Calculated properties

tetragonal ordered Mg0.125Zn0.875Te (I-42m)
functional: PET-OMAD-S (machine-learned potential)
shear modulus (VRH average): 21.24 GPa
isotropic Young's modulus in the Voigt–Reuss–Hill (VRH) scheme: 55.30 GPa
elastic stiffness coefficient c11: 64.51 GPa
elastic stiffness coefficient c12: 37.16 GPa
elastic stiffness coefficient c13: 37.58 GPa
elastic stiffness coefficient c33: 65.01 GPa

NbNi3Ge2 (P63/mmc)
functional: DFT-r2SCAN
unit-cell parameter a: 4.013 angstrom
c: 11.05 angstrom
ρ: 8.931 g/cm3
mean nearest-neighbor separation: 2.434 angstrom

tetragonal Sr3Zn (P4/mmm)
functional: vdW-DF2
calculated energy band gap: 0.0 eV

tetragonal Bi3Ca7O2 (I4/mmm)
functional: MACE-MPA-0 (machine-learned potential)
shear modulus (VRH average): 28.50 GPa
isotropic Young's modulus in the Voigt–Reuss–Hill (VRH) scheme: 68.94 GPa
elastic stiffness coefficient c11: 79.30 GPa
elastic stiffness coefficient c12: 25.15 GPa
elastic stiffness coefficient c13: 22.44 GPa
elastic stiffness coefficient c33: 60.70 GPa

cubic CdNiPdSc (F-43m)
functional: DFT-r2SCAN
E_f: -0.5 eV/atom

hexagonal CeV2 (P6/mmm)
functional: DFT-HSE06
E_f: 0.6 eV/atom

C4H6Cl10Ge4 (P-1), +1% uniaxial strain along [010]
functional: DFT (LDA)
atomic volume: 17 Å3/atom

monoclinic FeP4Ru (P2/m), -1% biaxial strain in the (001) plane
functional: r2SCAN+rVV10
calculated minimum direct energy gap: 0.884 eV

trigonal Mo3S4Te2 (P3m1)
functional: DFT (LDA)
remark: doubtful: the gap is so narrow that the bands may be crossed or inverted
calculated minimum direct energy gap: 0.460 eV

orthorhombic Fe3Ni (Cmmm)
functional: DFT-r2SCAN
avg. Fermi velocity vF: 3.900 10⁵ m/s
spin polarisation of the electronic states near the Fermi level: -64.62 %
maximum spin magnetic moment on a single atom: 2.792 μB
relative energy E_rel (reference: R-3m structure): 14.25 meV per atom

AlNiO3 (R3c)
functional: rSCAN
mean density of states in a window of roughly ±0.2 eV centred on EF: 0.187 states/eV per atom
spin polarisation of the electronic states near the Fermi level: 100 %
maximum spin magnetic moment on a single atom: 0.915 μB

orthorhombic As3Cd2CsMg2 (Pmmm)
functional: PET-MAD-S 1.6+D3(BJ) (machine-learned potential)
shear modulus (VRH average): 21.87 GPa
isotropic Young's modulus in the Voigt–Reuss–Hill (VRH) scheme: 53.56 GPa
relative energy E_rel (reference: P-4m2 structure): -1.34 meV per atom
Poisson's ratio (Voigt–Reuss–Hill average): 0.225
longitudinal acoustic velocity (polycrystalline average): 3.532 km s⁻¹
polycrystalline shear wave velocity: 2.105 km s⁻¹

cubic FeGaIrMn (F-43m)
functional: PBEsol+DMFT
maximum long-time d-shell magnetic moment in the paramagnetic phase: 3.181 μB
instantaneous d-shell moment (maximum over sites): 3.430 μB

rhombohedral Bi2CuO6Pb (R3)
functional: DFT-PBEsol
calculated energy band gap: 0.0 eV

cubic AuSbSn (P-43m)
functional: revTPSS
remark: doubtful: it includes the strain energy of another functional's geometry
ΔE relative to the F-43m configuration: 2.614 meV per atom

Al5PAs4 (Imm2)
functional: GFN1-xTB (tight binding)
K0: 68 GPa

double perovskite barium zinc tungstate
functional: PBE0@PBE
calculated minimum direct energy gap: 5.581 eV

PbCdSSe (Cm)
functional: DFT-PBEsol
ρ: 7.498 g/cm3
mean nearest-neighbor separation: 2.770 angstrom
unit-cell parameter a: 13.41 angstrom
b lattice parameter: 4.081 angstrom
c: 7.088 angstrom
conventional-cell β: 100.4 deg

orthorhombic BaHfS4Sr (Cmmm), +1% biaxial strain in the (001) plane
functional: DFT-PBEsol
strain energy Es: 1.688 meV per atom
mean in-plane stress (negative in compression): 1.030 GPa

cubic CoNi3Se4 (P-43m), -1.5% biaxial strain in the (110) plane, other dimensions held
functional: PBEsol+DMFT
calculated energy band gap: 0.0 eV

tetragonal BiNiPd6 (P4/mmm)
functional: PET-OMat-S (machine-learned potential)
atomic volume: 16 Å3/atom

rhombohedral FITeZr (R3m), R3m order with 40% unlike pairs
functional: DFT (LDA)
calculated energy band gap: 0.6 eV

rhombohedral CoFe6 (R-3m)
functional: PET-OMat-S (machine-learned potential)
E_f: 0.1 eV/atom

cubic SrTiO3 (Pm-3m), -1.2% biaxial strain in the (111) plane
functional: optB88-vdW
strain energy Es: 4.176 meV per atom
mean in-plane stress (negative in compression): -4.648 GPa